ordered In0.75Al0.25As0.25Sb0.75 (#156), neutral antisite In on the Sb sublattice (site 3 of 3), 32-atom cell; DFT (r2SCAN); average DOS within approximately ±0.4 eV of the Fermi level: 0.145 states/eV per atom
NiV7 (#229), neutral vanadium vacancy defect (next to 2 Ni and 6 V), 32-atom cell; DFT (r2SCAN); average DOS within approximately ±0.4 eV of the Fermi level: 1.325 states/eV per atom
MgPb2SnSe4 (C2/m), (010) surface, 4.2 Å film; DFT-PBEsol; surface energy σ: 0.3 J/m^2
Br6InTlZr (#146); DD-r²SCANH; calculated band-gap energy: 3.7 eV
ZrTiPd2Cu2In2 (P-4m2), Nb substituting for Zr, 1 in 4; DFT (r2SCAN); average DOS within approximately ±0.4 eV of the Fermi level: 0.402 states/eV per atom
BeSb2Sn, (110) slab, about 11 Å thick (on the ordered crystal's own axes), with P for the outermost Sb; DFT (r2SCAN); electron affinity: 4.7 eV
Ag2FeGeSe4 (#31), neutral Ge self-interstitial, 32-atom cell, from the pure elements; DFT (r2SCAN) (remark: doubtful: it includes the strain energy of another functional's geometry); ΔE_f: 1.9 eV
C2GeInSc4(11-20) surface (#187), 6.6 Å film; hybrid DFT (HSE06); calculated band-gap energy: 0.0 eV